Simulation summary

Calculations on carbon in an interstitial position (C_i) in monoclinic HfO2 (charge +3, spin 1/2, about C1 symmetry, nucleus: Hf with 7 O at 2.01 to 2.33 Å, 4.52 Å from the atom with the most spin) with PBEsol on HSE06 geometries (remark: this charge is never the stable one; the isotropic part lacks core polarization) yield a Hf-177 isotropic HFCC of 14.8 MHz and a dipolar ¹⁷⁷Hf hyperfine coupling constant T (A∥ = a_iso + 2T) of 1.16 MHz.